Calculated properties

| Crystal | Space group | Case | Theory | Remark | Result |
|---|---|---|---|---|---|
| polar orthorhombic (Pca21) ZrO2 with La on 3.12% of the cation sites, Sc on 3.12% of the cation sites and compensating vacancies on 1.56% of the O sites | - | stress-free, one quasi-random Zr30LaScO63 cell, lowest unconstrained path found for polarization reversal in 32 formula units | DFT (LDA) | not checked against measurements | ferroelectric switching barrier 24.7 meV per formula unit |
| gallium(III) nitride | - | P-P pair (PN–PN), charge +1, spin 1/2, about Cs symmetry, nucleus: N with 4 Ga at 1.92 to 1.96 Å, 3.3 Å from the atom with the most spin, mean of 2 alike | hybrid DFT (HSE06) | this charge is never the stable one | N_p↑ − N_p↓ in the atom's PAW sphere 0.041 electrons |
| sapphire (aluminum oxide) | - | Os-on-Al substitution (OsAl), charge +2, spin 3/2, about C3 symmetry, nucleus: Os with 6 O at 1.91 to 1.96 Å, part of the defect and with the most spin | hybrid DFT (HSE06) | transition-metal guests' couplings missed their lab check; much of the isotropic part may be the PAW potential's error; the PAW potential made test molecules' isotropic parts too large; the orbital term is left out, and may be large; the isotropic part lacks core polarization; in a test radical the isotropic part was over 25% off the all-electron value | A_iso(¹⁸⁹Os) -328 MHz |
| MgZnO2 | Pmc21 | Fe-on-Zn substitution (FeZn), atomically ordered alloy | DFT (r2SCAN) | - | QTAIM charge of the Fe atom with the defect in the +1 charge state 1.75 e; QTAIM charge of the Fe atom with the defect in the 0 charge state 1.33 e |
| (211) twin boundary in θ-CuAl2 with W at the Cu site | - | 2.71 solute atoms/nm² | r²SCAN + Landauer transport | this method missed its lab check on pure metals' clean boundaries; may include another fault beside the boundary; may not be converged | solute-induced increase in specific grain boundary resistance 0.295 fΩ m²; RA 1.21 fΩ m²; mean electron reflection probability 53.5 %; areal Landauer conductance 0.4425 ×10¹⁵ S/m² |
| amorphous InGaO_x (In/Ga = 3/1) | - | O atom (bonded to 2 In and 1 Ga; 3.35 Å from the defect) at interstitial H (charge -1; as a hydroxyl; nearest metals Ga at 2.3 Å, In at 2.7 Å, In at 2.8 Å, In at 2.9 Å and In at 3.1 Å) | DFT (r2SCAN) | not checked against measurements; a learned potential made the glass; metals trap two of the electrons, and in HSE06 such forms are almost never as stable as charge +1; includes a lasting rearrangement of the glass; without the cell's charged background, about 0.2 eV higher per unit of positive charge; with the core hole its sign may differ | O 1s binding energy shift in the initial-state approximation, relative to the O mean in the pristine film -0.32 eV; O 1s binding energy shift in the initial-state approximation, relative to the same atom without the defect -0.74 eV |
| AlN(10-10) with one NH2 adsorbed at each top-layer Al site and one H at each top-layer N site | - | C atom (in C2H5Zn; bonded to 3 H and C) of the adsorbed product of the step N-H* + ZnEt2 → N-ZnEt* + C2H6, areal coverage of 1.08 per square nanometer | HSE06 ΔSCF on r²SCAN+rVV10 geometries | not checked against measurements; the product may have lower forms | core-level C 1s binding-energy shift relative to C bonded to 3 H and C in gaseous ZnEt2 -1.19 eV |
| rhodium silicide | Pnma | Li-on-Si substitution (LiSi), Δμ_i ≤ 0 and vacancy E_f ≥ 0 as the only bounds on the rich limits, no limits from other compounds | PBEsol on r²SCAN geometries | not checked against measurements | heat of solution of bulk lithium at the Rh-rich limit 0.01 eV; heat of solution of bulk lithium at the Si-rich limit 1.78 eV |
| monoclinic ZrO2 | P21/c | Ga on Zr's site next to Sc on Zr's site, charge -1, spin 1/2, about C1 symmetry | hybrid DFT (HSE06) | this charge is never the stable one | combined contribution of all gallium atoms to the net spin magnetisation -0.01 electrons; combined contribution of all oxygen atoms to the net spin magnetisation 1.03 electrons; combined contribution of all scandium atoms to the net spin magnetisation -0.01 electrons; combined contribution of all zirconium atoms to the net spin magnetisation -0.02 electrons |
| bare alpha-quartz SiO2 (0001) with a siloxane (Si–O–Si) bridged termination | - | O atom (bonded to C and Al, and to Si of the surface) of intact adsorbed AlMe2(OiPr), areal coverage of 0.70 per square nanometer | PBEsol ΔSCF on r²SCAN+rVV10 geometries | its lab check passed, but had no case like this | binding energy E_b of the oxygen 1s level with respect to the vacuum level of the surface without adsorbates (calibrated to one measured line) 538.03 eV; O 1s chemical shift referenced to the substrate's own O 1s line -0.26 eV |
| the second intermediate in the aqueous cleavage of the Si-Si bond of SiH(OH)-Si on an edge of a ten-atom cage cut from silicon and capped with H, as on a (100) face (a cluster model of silicon) by HF2⁻ with NH4⁺ | - | 3 further explicit waters, etchant at 1 mol/L, its parts already together, associative path; at this point: with the bond broken and a new group on the center | B3LYP-D4/C-PCM | - | Si-Si bond distance (bond to the leaving group) 4.228 Å; Si–F distance to the incoming group 1.635 Å; ∠(new ligand–central atom–leaving group) 103 ° |
| clean TiN(100) slab | - | C atom (in C2H6ClSi; bonded to 3 H and Si; one of 2 alike) of reacted SiMe2Cl2 (split into C2H6ClSi (on Ti) and Cl (on Ti)), areal coverage of 0.86 per square nanometer | r²SCAN ΔSCF on r²SCAN+rVV10 geometries | not checked against measurements; other products may be lower | initial-state part of the C 1s shift (relative to C bonded to 3 H and Si in gaseous SiMe2Cl2, after adding the adsorbate-free surface's work function) -1.66 eV |